Ga2O3 in the amorphous state, O atom (bonded to 3 Ga; 3.80 Å from the defect) at an O vacancy (charge +2; the missing O was bonded to 3 Ga; nearest metals Ga at 2.0 Å, Ga at 2.2 Å, Ga at 2.6 Å, Ga at 3.1 Å and Ga at 3.4 Å); HSE06 on r2SCAN geometries (remark: such values missed their lab check; a learned potential made the glass); ¹⁷O QCC (C_Q) 6.02 MHz
In-Zn-O in the amorphous phase (In:Zn at. ratio 1:5), O atom (bonded to 1 In and 3 Zn; 3.15 Å from the defect) at an O vacancy (charge +2; the missing O was bonded to 4 Zn; nearest metals Zn at 2.0 Å, Zn at 2.1 Å, Zn at 2.3 Å, Zn at 2.5 Å and Zn at 3.3 Å); HSE06 on r2SCAN geometries (remark: such values missed their lab check; a learned potential made the glass; includes a lasting rearrangement of the glass); ¹⁷O QCC (C_Q) -1.92 MHz
a-InGaZnO (In:Ga:Zn = 4:1:1), O atom (bonded to 2 In and 1 Ga at 1.91 to 2.11 Å), defect-free, quenched sample 5; LAK on r2SCAN geometries (remark: such values missed their lab check; a learned potential made the glass); ¹⁷O QCC (C_Q) 3.92 MHz
In-Ga-O in the amorphous phase (In:Ga at. ratio 1:1), O atom (bonded to 3 In and 1 Ga; to 3 In without the defect; 2.19 Å from the defect) at an O vacancy holding two H (charge 0; as two H on metals; the missing O was bonded to 2 In and 1 Ga; nearest metals Ga at 1.7 Å, In at 2.2 Å, In at 2.2 Å, In at 3.6 Å and Ga at 3.7 Å); LAK on r2SCAN geometries (remark: such values missed their lab check; a learned potential made the glass); ¹⁷O QCC (C_Q) 1.65 MHz
In-Ga-O in the amorphous phase (In:Ga at. ratio 3:1), O atom (bonded to 3 In and 1 Ga; 2.56 Å from the defect) at interstitial H (charge -1; as H on metal; nearest metals In at 1.8 Å, In at 1.9 Å, In at 2.9 Å, In at 3.2 Å and In at 3.3 Å); LAK on r2SCAN geometries (remark: such values missed their lab check; a learned potential made the glass; usually not the lowest form at this charge); ¹⁷O QCC (C_Q) 2.65 MHz
amorphous Ga-Zn oxide (Ga:Zn = 1:5), O atom (bonded to 4 Zn at 1.93 to 2.03 Å), defect-free, quenched sample 7; LAK on r2SCAN geometries (remark: such values missed their lab check; a learned potential made the glass); ¹⁷O QCC (C_Q) -1.81 MHz
amorphous In-Ga-Zn oxide (In:Ga:Zn = 1:3:2), O atom (neighbours Ga at 1.91 Å (which has 5 O), Ga at 1.92 Å (4 O), Zn at 1.97 Å (4 O), Ga at 2.28 Å (5 O); 3.67 Å from the defect) at interstitial H (charge -1; as H on metal; nearest metals Ga at 1.8 Å, Zn at 1.8 Å, Zn at 2.8 Å, In at 2.9 Å and Ga at 3.1 Å); LAK on r2SCAN geometries (remark: such values missed their lab check; a learned potential made the glass; usually not the lowest form at this charge; the sign means little, as η is near 1); ¹⁷O QCC (C_Q) 3.30 MHz; quadrupole asymmetry parameter η 0.99
Ga-Zn-O in the amorphous phase (Ga:Zn at. ratio 1:1), O atom (bonded to 2 Ga and 1 Zn; 3.39 Å from the defect) at an O vacancy (charge +2; the missing O was bonded to 2 Ga and 1 Zn; nearest metals Zn at 2.5 Å, Ga at 2.9 Å, Ga at 2.9 Å, Zn at 2.9 Å and Ga at 3.1 Å); r²SCAN (remark: such values missed their lab check; a learned potential made the glass; includes a lasting rearrangement of the glass); ¹⁷O QCC (C_Q) 5.82 MHz; quadrupole asymmetry parameter η 0.26